| crystal | symmetry | case | theory | calculated E_g^dir [eV] |
|---|---|---|---|---|
| In2W3O12 | Pbcn | (100) surface, 13.5 Å film | HISS | 6.459 |